crystal; space group; system; observed; functional; remark; E_form [eV/atom]
In5Al3AsPSb6; Pm; -; -; optB88-vdW; doubtful: it includes the strain energy of another functional's geometry; -0.16
polar orthorhombic zirconium oxide; -; -; ZrO2 (monoclinic, P21/c): formation enthalpy = -263.1 kcal/mol (298 K); PW91; doubtful: it includes the strain energy of another functional's geometry; -3.51
Zn7HgS8; No. 6; -; -; SevenNet-l3i5 (machine-learned potential); -; -0.71
ZrSi2-type hafnium digermanide; -; -; -; MS2; doubtful: it includes the strain energy of another functional's geometry; -0.57
Ga2TeSe; No. 164; 2D form, 1 monolayer; -; PBE+D3(BJ); -; -0.34
SnRbCsI6; No. 216; -; -; LDA; -; -1.53
titania (TiO2); No. 152; -; TiO2 (tetragonal): formation enthalpy = -945.4 kJ/mol (298 K); MACE-MPA-0 (machine-learned potential); -; -3.18
GaAlS3; C2/m; -; -; PBEsol; -; -0.81
In4AsP2Sb; No. 111; -; -; LDA; -; -0.16
Y2C2IBr; -; 2D form; -; PBEsol; -; -1.12
KRbS3; No. 36; -; -; MACE-MPA-0+D3(BJ) (machine-learned potential); -; -0.96
Zr2GeSi3N8; No. 12; -; -; MACE-MPA-0 (machine-learned potential); -; -0.69
Zr2CSn MAX phase; -; -; -; PET-OMAD-S (machine-learned potential); -; -0.90
indium orthotantalate (InTaO4); No. 36; -; -; LDA; doubtful: it includes the strain energy of another functional's geometry; -2.58
TiHf3O8; No. 71; -; -; PBEsol; -; -3.47
AuCsO; No. 63; -; -; PBE; doubtful: it includes the strain energy of another functional's geometry; -0.82
HSnPO3; No. 9; -; -; r2SCAN+rVV10; -; -1.70
CdZn4SSe4; Imm2; -; -; PBEsol; -; -0.66
Al2In3P2As3; No. 8; -; -; PBEsol; -; -0.30
HfTaSi; Pnma; -; -; optB88-vdW; doubtful: it includes the strain energy of another functional's geometry; -0.63
NbZr2Sr3O9; No. 164; -; -; r2SCAN; -; -3.37
BiSbSeTe2; No. 12; 2D form, 1 monolayer; -; PET-OMat-S+D3(BJ) (machine-learned potential); -; -0.18
Na6AsPS4Se4; No. 1; -; -; revTPSS; doubtful: it includes the strain energy of another functional's geometry; -0.83
Ga6In2P6SbAs; No. 1; -; -; PBEsol+D3(BJ); doubtful: it includes the strain energy of another functional's geometry; -0.23
SnGeBi4Te8; No. 8; 2D form, 1 monolayer; -; PET-OMAD-S+D3(BJ) (machine-learned potential); -; -0.10
CaCu5-type Cu5La; No. 191; -; formation enthalpy = -75.7 kJ/mol (298 K); SCAN; doubtful: it includes the strain energy of another functional's geometry; -0.16
Ru6NbTi5; No. 139; -; -; vdW-DF-C09; doubtful: it includes the strain energy of another functional's geometry; -0.69
HgPdCs2I3Cl3; No. 42; -; -; revTPSS; doubtful: it includes the strain energy of another functional's geometry; -1.02
Nb3ZrPb2Ba2O12; No. 107; -; -; PBEsol; -; -2.62
SiGe2N4; No. 74; -; -; PBE+D3(BJ); doubtful: it includes the strain energy of another functional's geometry; -0.52
WZr2Hf2C5; No. 166; -; -; r2SCAN; doubtful: it includes the strain energy of another functional's geometry; -0.88
delafossite RhAgO2; No. 166; -; -; PBE; doubtful; -0.58